Calculated properties

perovskite SrTiO3 with 1 Ba for Sr in 4 formula units, (111) film at 0% biaxial strain, space group Pm, pseudocubic axes a ≤ b ≤ c by r2SCAN+rVV10 (remark: not checked against measurements; for one orientation of the dopants; omits the quantum motion that keeps real SrTiO3 non-polar; includes local shifts around the defects) → average polar shift of Ti in the a direction 0.046 Å, average polar displacement of Ti along b 0.062 Å, mean polar displacement Δ_Ti along c 0.062 Å
rutile-phase TiO2 containing 1 La and 1 V in place of Ti atoms per 8 formula units, most stable of the configurations tested, unstressed P1 structure, axes as in ideal rutile with a ≤ b by r2SCAN+rVV10 (remark: not checked against measurements; the rutile cell is partly reconstructed; undoped rutile TiO2 comes out much too soft; includes local shifts around the defects) → average polar shift of Ti in the a direction 0.031 Å, average polar displacement of Ti along b 0.024 Å, mean polar displacement Δ_Ti along c 0.056 Å
rutile TiO2 supercell (8 formula units) with 6 Ge substituting for Ti, single Imm2 quasirandom structure, fully optimized at zero pressure, rutile prototype axes, a ≤ b by DFT (LDA) (remark: not checked against measurements; undoped rutile TiO2 comes out much too soft; includes local shifts around the defects) → average polar shift of Ti in the a direction 0.000 Å, average polar displacement of Ti along b 0.000 Å, mean polar displacement Δ_Ti along c 0.002 Å, ionic polarisation (point-charge model, formal valences) 0.7 μC/cm²
anatase-type TiO2 with Ti-site co-doping by 2 Ga and 1 W per 8 formula units, lowest in energy of the configurations sampled, Cm structure relaxed to zero stress, undistorted anatase axes a ≤ b by DFT-PBEsol (remark: not checked against measurements; includes local shifts around the defects) → average polar shift of Ti in the a direction 0.000 Å, average polar displacement of Ti along b 0.008 Å, mean polar displacement Δ_Ti along c 0.026 Å, ionic polarisation (point-charge model, formal valences) 2.3 μC/cm²
rutile-phase TiO2 containing 2 Al in place of Ti and 1 vacant O site per 8 formula units, lowest-energy config. found, fully strained (101) epi film on IrO2, SG P1, ideal rutile a, b, c axes by r2SCAN+rVV10 (remark: not checked against measurements; undoped rutile TiO2 comes out much too soft; includes local shifts around the defects) → average polar shift of Ti in the a direction 0.039 Å, average polar displacement of Ti along b 0.035 Å, mean polar displacement Δ_Ti along c 0.043 Å, ionic polarisation (point-charge model, formal valences) 12.3 μC/cm²
rutile TiO2, (111) film clamped to the lattice of SnO2, space group Cc, the ideal rutile cell's axes a ≤ b by r2SCAN+rVV10 (remark: not checked against measurements; undoped rutile TiO2 comes out much too soft) → average polar shift of Ti in the a direction 0.084 Å, average polar displacement of Ti along b 0.084 Å, mean polar displacement Δ_Ti along c 0.078 Å
perovskite SrTiO3 with 1 Ba for Sr in 4 formula units, (110) film clamped to the lattice of SrRuO3, space group Pm, pseudocubic axes a ≤ b by DFT-PBEsol (remark: not checked against measurements; functionals give different space groups; for one orientation of the dopants; omits the quantum motion that keeps real SrTiO3 non-polar; includes local shifts around the defects) → average polar shift of Ti in the a direction 0.071 Å, average polar displacement of Ti along b 0.071 Å, mean polar displacement Δ_Ti along c 0.029 Å
perovskite SrTiO3 with 1 Zr for Ti in 4 formula units, (001) film at +1% biaxial strain, space group P1, pseudocubic axes a ≤ b by DFT-PBEsol (remark: not checked against measurements; for one orientation of the dopants; omits the quantum motion that keeps real SrTiO3 non-polar; includes local shifts around the defects) → average polar shift of Ti in the a direction 0.096 Å, average polar displacement of Ti along b 0.095 Å, mean polar displacement Δ_Ti along c 0.076 Å
rutile-phase TiO2 containing 1 Al and 1 Ta in place of Ti atoms per 8 formula units, lowest-energy config. found, (110) film strained to match MoO2, s.g. Cm, ideal rutile axes a ≤ b by r2SCAN+rVV10 (remark: not checked against measurements; for one orientation of the dopants; undoped rutile TiO2 comes out much too soft; includes local shifts around the defects) → average polar shift of Ti in the a direction 0.002 Å, average polar displacement of Ti along b 0.002 Å, mean polar displacement Δ_Ti along c 0.020 Å
rutile-phase TiO2 containing 2 Al in place of Ti and 1 vacant O site per 8 formula units, most stable of the arrangements considered, (110) epilayer, 50% of the pseudomorphic strain on RuO2, symmetry Cm, ideal rutile lattice directions, a no longer than b by DFT (LDA) (remark: not checked against measurements; undoped rutile TiO2 comes out much too soft; includes local shifts around the defects) → average polar shift of Ti in the a direction 0.034 Å, average polar displacement of Ti along b 0.034 Å, mean polar displacement Δ_Ti along c 0.057 Å, ionic polarisation (point-charge model, formal valences) 12.9 μC/cm²
anatase TiO2 with 1 Lu for Ti and 1 F for O in 8 formula units, lowest arrangement found, stress-free, space group Cmm2, the ideal anatase cell's axes a ≤ b by r2SCAN+rVV10 (remark: not checked against measurements; includes local shifts around the defects) → average polar shift of Ti in the a direction 0.000 Å, average polar displacement of Ti along b 0.000 Å, mean polar displacement Δ_Ti along c 0.047 Å
perovskite CaTiO3, (001) film clamped to the lattice of SrRuO3, space group Pmn21, pseudocubic axes a ≤ b by DFT-PBEsol (remark: not checked against measurements) → average polar shift of Ti in the a direction 0.116 Å, average polar displacement of Ti along b 0.116 Å, mean polar displacement Δ_Ti along c 0.000 Å
perovskite BaTiO3 with 2 Ga for Ti and 1 O vacancy in 8 formula units, lowest arrangement found, stress-free, space group P4mm, pseudocubic axes a ≤ b ≤ c by DFT (LDA) (remark: not checked against measurements; includes local shifts around the defects) → average polar shift of Ti in the a direction 0.000 Å, average polar displacement of Ti along b 0.000 Å, mean polar displacement Δ_Ti along c 0.115 Å
TiO2/ZrO2 superlattice (anatase structure, (001) orientation), 3 and 1 cation planes in turn, stress-free, space group P21, the ideal anatase cell's axes a ≤ b by DFT (LDA) (remark: not checked against measurements) → average polar shift of Ti in the a direction 0.010 Å, average polar displacement of Ti along b 0.010 Å, mean polar displacement Δ_Ti along c 0.000 Å
anatase TiO2:Zr (1 Zr_Ti per 8 f.u.), (001) film at -2% biaxial strain, space group P2, the ideal anatase cell's axes a ≤ b by DFT-PBEsol (remark: not checked against measurements; its symmetry isn't settled; includes local shifts around the defects) → average polar shift of Ti in the a direction 0.001 Å, average polar displacement of Ti along b 0.001 Å, mean polar displacement Δ_Ti along c 0.000 Å, ionic polarisation (point-charge model, formal valences) 0.1 μC/cm²
Nd-doped anatase TiO2 with 2 Nd substituting for Ti and 1 oxygen vacancy per 16 formula units, space group P1, fully optimized lattice, most stable atomic arrangement found, axes referred to ideal anatase with a ≤ b by DFT-PBEsol (remark: not checked against measurements; includes local shifts around the defects) → average polar shift of Ti in the a direction 0.021 Å, average polar displacement of Ti along b 0.010 Å, mean polar displacement Δ_Ti along c 0.043 Å